DFT results

crystal, symmetry, functional, mean on-site interatomic force constant (IFC) for Ta [N/m], mean on-site interatomic force constant (IFC) for V [N/m]
C15 TaV2, Fd-3m, r2SCAN, 181, 153